DFT results

With HSE06-D3(BJ)//r²SCAN+rVV10, we obtain for the reaction O-H* + SiHMe(OEt)2 → O-SiHMe(OEt)* + EtOH (first ligand exchange) on OH-terminated amorphous SiO2 (4.1 OH/nm²) (1.45 nm² cell) (remark: r2SCAN+rVV10 missed its lab check on barriers; one patch of a glass that a learned potential made) a forward reaction barrier from the adsorbed state of 1.30 eV, a transition-state energy relative to the separated reactants of -0.08 eV and an activation energy of the reverse reaction starting from the adsorbed products of 1.27 eV.
With HSE06-D3(BJ)//r²SCAN+rVV10 with a CCSD(T) cluster correction, we obtain for the reaction GeH4(g) + H* → GeH3* + H2(g) (exchange with a surface group; the two bonds swap partners) at a surface Si atom on strained Si(001)-2x1:H (+3.0% in-plane, negative for compression) (2.51 nm² cell) (remark: not checked against measurements; a lower path may exist) a forward reaction barrier from the adsorbed state of 2.94 eV, a transition-state energy relative to the separated reactants of 2.66 eV, an activation energy of the reverse reaction starting from the adsorbed products of 2.97 eV and an overall barrier height, largest energy difference between any state and a later, higher one, counting desorption of 2.94 eV.